[rev-vdW-DF2 with HSE06 band edges] zincblende zinc monoselenide [F-43m, #216], interstitial potassium, with the pure elements as reservoirs (remark: a lower state may be missing; not checked against measurements): defect formation energy E^f for a mid-gap Fermi level = 1.17 eV, most stable charge state with the Fermi level at midgap = 1 e
[r2SCAN+rVV10] H12Si108 model of a-Si:H with 10% H, reaction Si-H + NH3 → Si-NH2 + H2 of one molecule with one Si-H bond, at one 1.5 Å bond picked as typical, with the attacked Si bonded to H at 1.50, Si at 2.35, Si at 2.36 and Si at 2.36 Å, and the leaving H to 1 Si, in the product (remark: a learned potential made the glass): Bader effective charge of the Si being attacked = 0.95 e, atoms-in-molecules (AIM) net charge of the molecule's nitrogen = -1.64 e
[ωB97M-V//ωB97X-D3(BJ)] InCl2···GeH3Cl product complex formed by gas-phase abstraction from InCl3 by GeH3, doublet (remark: not checked against measurements): H_rel (298 K, separated reactants as zero) = -86.8 kJ/mol
[r2SCAN+rVV10] O-Al2 dangling bond near the amorphous-Al2O3/monolayer-MoS2 heterointerface, 1.6 Å into the amorphous Al2O3 from interface 1, total charge 0, reaction: O-H + H′2 → O-H′ + HH′ (remark: one path at one site in one model; an end point may not be fully relaxed; not checked against measurements): EFS relative to isolated neutral passivated site + H2(g) = -0.13 eV
[HSE06] a Si dangling bond (backed by two N and one O) with added F near the interface of Si2N2O on Si(001), 3.5 Å into the amorphous Si2N2O from interface 1 (remark: one site in one model; the site was built around H, so may be tight; a lower structure may be missing; not checked against measurements): passivation reaction energy referenced to molecular F2 (EF at Si mid-gap, negative = exothermic) = -5.82 eV, energy of the passivation reaction consuming HF and liberating 1/2 H2, for a Fermi level in the middle of the Si gap (negative values exothermic) = -2.91 eV
[PBEsol on rescaled r2SCAN geometries] rhodium aluminide [Pm-3m, #221], interstitial sulfur, under 1 bar of S2, if no compound forms (remark: not checked against measurements; the small cell strains the interstitial, raising its energy): log₁₀ solubility of S (S/host atomic ratio) at 100 °C = -65.6, log₁₀ solubility of S (S/host atomic ratio) at 400 °C = -38.4, log₁₀ solubility of S (S/host atomic ratio) at 800 °C = -25.7
[rev-vdW-DF2] reaction Ni(CH2CHCH2)(Cp)* → Ni(CH2CHCH)(Cp)* + H* on Ni/Si-terminated NiSi(111) precovered with 3.5 CH3 per nm², 1.16 nm² cell (remark: this method missed its lab check on clean surfaces' barriers; the layer rearranges into a higher form than its reference, and a lower one may exist; DFT didn't follow the whole path; it binds differently on the clean surface): TS energy shift, covered minus clean surface, gas-referenced = 0.44 eV
[rev-vdW-DF2] adsorbate-free (0001) surface of the α polymorph of Al2O3, band of the Hf-Cl stretch of Cl bonded to Hf (mixed with the motion of the slab's own bonds; 2 modes per cell) at the reacting site after the step HfCl4 → HfCl3* + Cl*, 1.4 nm² cell (remark: such values missed their lab check in r2SCAN+rVV10; other bonds also changed, which the equation doesn't show; the product may have lower forms; less sure, as it couples to atoms that were held): intensity-weighted band centre (harmonic) = 377 cm^-1
[r²SCAN] platinum [Fm-3m, #225], decohesion between adjacent (311) planes, cut between atomic planes 1.19 Å apart (remark: a lower, probably false magnetic state was set aside): unrelaxed separation energy at an opening displacement of 0.15 Å = 0.131 J m-2, unrelaxed separation energy at an opening displacement of 0.3 Å = 0.434 J m-2, unrelaxed separation energy at an opening displacement of 0.45 Å = 0.818 J m-2, unrelaxed separation energy at an opening displacement of 0.55 Å = 1.089 J m-2, unrelaxed separation energy at an opening displacement of 0.6 Å = 1.226 J m-2, unrelaxed separation energy at an opening displacement of 0.8 Å = 1.755 J m-2
[r2SCAN with half a core hole] amorphous Ga-Zn oxide (Ga:Zn = 1:2), O atom (neighbours Ga at 1.88 Å (which has 4 O), Ga at 1.88 Å (4 O), Zn at 1.95 Å (4 O)), defect-free, quenched sample 5, 1 eV broadening, energy scale calibrated to ZnO's measured peak (remark: such values missed their lab check; a learned potential made the glass): O K-edge absorption onset at a cross section of 0.25 Mb = 532.60 eV, center of mass of the O K-edge XAS spectrum between 528 and 548 eV = 539.17 eV, X-ray absorption peak energy Ep (O K edge, 1st of 3 peaks) = 535.3 eV, O K-edge NEXAFS peak energy (2nd peak out of 3) = 538.7 eV, O K-edge absorption peak energy (3rd of 3 peaks) = 542.1 eV
[r2SCAN+rVV10] a rearranged form of hydroxylated tetragonal SrTiO3(001), SrO-ended, with OH that bridge two Sr and lattice OH, after replacing 0.8 OH per nm² by Cl, 1.21 nm² cell (remark: from a provisional projection): mean Cl-Sr ICOHP for added Cl bonded to 2 Sr = -0.95 eV, ICOBI bond index of the Cl–Sr bonds, averaged over added Cl with Sr coordination number 2 = 0.14
[r²SCAN] Sb in place of Si at the MoSi2(110) (tetragonal) / TiN(111) (Ti-terminated) coincidence interface, one solute atom per 0.71 nm², matched at 4:9 surface cells, rotated by 0.1°, TiN strained by 0.9% and 0.6% (remark: not checked against measurements; an idealized interface, with no sites tried inside the TiN): E_seg,min (from a substitutional site in bulk MoSi2, negative if bound) = -0.50 eV